Computed values

aqueous [Mg(SO4)(H2O)5] (octahedral, singlet, ligand bound by 1 sulfuryl O; ligand, in any protonation state: sulfate) was studied in ωB97M-V/SMD//B3LYP-D4 with no outer waters, where its Wiberg bond order from Mg to the ligand's sulfuryl O equals 0.11 and its Mg–O(water) Wiberg bond order equals 0.09.